According to r2SCAN+rVV10, CaSr2BaSe4 in P2/m, #10 has a shear modulus of 29.3 GPa, an E of 72.5 GPa, a Poisson's ratio (μ) of 0.24, a volumetric mass density of 4.51 g/cm³, a bulk modulus of 46.3 GPa and a universal anisotropy of 0.73.
At the r²SCAN level, Sr3Ni4Zn4 in I-43m shows a color coordinate L* of 78, an a* value of 0.00, a b* (CIELAB color) of 7 and a chroma (C*ab) of 7.
At the r2SCAN+rVV10 level, Na2TlAgBr6 in R3 shows a principal EFG component Vzz at the Tl site of -0.048 ×10²¹ V/m², a Tl quadrupolar asymmetry parameter ηQ of 0.00, a principal EFG component Vzz at the Ag site of 0.054 ×10²¹ V/m² and an Ag quadrupolar asymmetry parameter ηQ of 0.00.
At the r²SCAN level, Zn3CrN4 in Pmn21 shows an effective mass of electrons along the crystallographic c axis of 1.5 m0, a conduction-band effective mass along a of 1.9 m0 and an effective mass of electrons along the crystallographic b axis of 3.2 m0.
At the r²SCAN level, Al2GaAu8 in C2/m, #12 shows an unscreened Drude plasma energy of 5.68 eV, a minimum unscreened plasma energy over polarizations of 5.00 eV, a −ε′/ε″ (633 nm) of 0.51, a solar absorptance αs (opaque) of 30 %, a fraction of daylight transmitted by a 10-nm-thick film of 20 % and an energy width ΔE of the hyperbolic window of 0.00 eV.
According to r²SCAN, CoFe3 in Cmmm, #65 has a bulk elastic modulus of 195 GPa.
According to r2SCAN + spin-orbit coupling, ScSrPO in Pmc21, #26 has a spin splitting ΔEVB of 0.00 meV, a valence-band spin-splitting strength αv of 0.09 eV Å and a conduction-band spin splitting of 0.00 meV.
According to r2SCAN+rVV10, UCs2Se2Br2 in I4/mmm, #139 has a CBM effective mass of 2.10 m0.
According to r2SCAN+U, BaMnCO3F2 in P63/m, #176 has a modulus of the oxygen nuclear quadrupole coupling e²Qq/h of 6.91 MHz, a highest-frequency O NQR line of 1.91 MHz, a principal EFG component Vzz at the F site of 3.02 ×10²¹ V/m² and a F quadrupolar asymmetry parameter ηQ of 0.00.
At the r²SCAN level, CrCu3Se4 in P-43m, #215 shows a net magnetization of 0.12 Bohr magnetons per atom.
At the r2SCAN+U level, Li6MnFeC2O14P2 in Pm, #6 shows a conduction-band density-of-states effective mass of 25 m0, a Nc at 300 K of 3.1e+21 per cm³, a ΔE to next CB (same spin) of 0.24 eV, a density-of-states mass md* for holes of 22 m0, an effective DOS Nv (T = 300 K) of 2.7e+21 per cm³ and a ΔE to next VB (same spin) of 0.15 eV.
According to r²SCAN, PtRhCa4 in C2/c, #15 has a bulk elastic modulus of 41 GPa.